crystal & symmetry & functional & Drude plasma frequency [eV] & root mean square (RMS) electron velocity on the Fermi surface [×10⁵ m/s] & interconnect figure of merit ρλ [×10⁻¹⁶ Ω m²] & minimum unscreened plasma frequency [eV] & maximum plasma frequency [eV] & resistivity × MFP along the best axis [×10⁻¹⁶ Ω m²] \\
\hline
CaAuZn & Pnma & r2SCAN meta-GGA & 4.91 & 6.17 & 13.6 & 4.35 & 5.73 & 10.6 \\
Au5 Cu2 Pd5 & C2/m & r2SCAN meta-GGA & 5.71 & 7.33 & 12.0 & 5.23 & 5.97 & 10.6 \\